[DFT (r2SCAN)] cubic Ga3RuY (Pm-3m): atomic volume = 17.4 Å³ per atom
[DFT (r2SCAN)] monoclinic BCuNi2 (C2/m), (10-1) surface, spin-restricted: workfunction = 4.92 eV
[the RPA on formation and cohesion (on r2SCAN's orbitals)] V3Cr2B6 (Cmmm): ACFDT-RPA formation energy = -0.68 eV per atom
[r2SCAN+rVV10] orthorhombic BaCuScTe3 (Cmcm): E_f = -1.37 eV per atom
[r2SCAN+rVV10] half-Heusler BiLiMg: magnetic moment per atom = 0.00 μB/atom
[Boltzmann equation in r2SCAN] Pd6Ag3Sn (C2/m), temperature: 300: mean relative phonon linewidth at 300 K (BTE, r2SCAN) = 2.77 %, r2SCAN BTE coherent share of κ_lat at 300 K = 14.31 %
[PBEsol, with HSE06's band energies] chalcopyrite BeGeP2: weighted hole mobility μ(m*_DOS/me)^(3/2) = 210 cm2/V·s, ab-plane hole mobility μh for tetragonal, trigonal or hexagonal symmetry = 430 cm2/V·s
[DFT (r2SCAN)] cubic Cu2LiSi (Fm-3m), (331) surface (remark: perhaps lowered by a distortion): surface energy per unit area = 1.10 J/m^2
[r2SCAN with independent particles and HSE06's gap, at long wavelengths] Na3MoO3F3 (R3): long-wavelength birefringence in the independent-particle approximation = 0.182, zero-frequency IPA refractive index n(0) = 1.69
[HSE06+D3] SnSe2 (P21/c): magnetic moment per atom = 0.00 μB/atom
[DFT (r2SCAN)] hexagonal Ho5NiPb3 (P63/mcm): atomic volume = 26.3 Å³ per atom
[DFT (r2SCAN)] cubic Ni6Pr12Zn (Im-3): atomic volume = 26.8 Å³ per atom